First-principles data

formula	symmetry	case	method	result
MgSO4	Pnma, No. 62	N atom occupying an O lattice site (site 2 of 3), 6.25% N doping	DFT (PBE)	total spin magnetic moment of the cell 1 Bohr magnetons; largest atomic spin magnetic moment 0.435 Bohr magnetons
Ga6AlP2As5	R3m, No. 160	-	DFT (PBEsol)	formation enthalpy -0.35 eV atom⁻¹
L10 NiFe	P4/mmm, No. 123	(110) surface, 8.7 Å slab	DFT (PBEsol)	DOS near EF (about ±0.2 eV) 0.907 states/eV per atom; largest atomic spin magnetic moment 2.907 Bohr magnetons
ordered Ta0.5Nb0.5P	Imm2, No. 44	-	PET-MAD-S 1.6 (machine-learned potential)	G_Hill 97.91 GPa; Hill-averaged Young's modulus 246.5 GPa; polycrystalline Poisson's ratio ν (Hill average) 0.259; polycrystalline longitudinal elastic wave velocity vl 5.849 km s⁻¹; polycrystalline shear wave velocity 3.336 km s⁻¹; Debye characteristic temperature from elastic data 439.5 K
MoTeSe	C2/m, No. 12	freestanding sheet, 2 layers thick	HSE06@PBE	theoretical Eg^dir 1.525 eV
ordered SrZr0.5Ti0.5O3	I4/m, No. 87	(100) surface, 11.2 Å slab	LDA+U	VBM depth below vacuum 6.18 eV
3R-MoSe2	R3m, No. 160	freestanding sheet, 1-layer	rVV10	electron affinity 3.85 eV
ordered K2Hf0.5Zr0.5F6	C2, No. 5	-	DFT (PBEsol)	mean separation ⟨d⟩ between hafnium and its 8 closest neighbors 2.111 Å; mean separation ⟨d⟩ between zirconium and its 8 closest neighbors 2.114 Å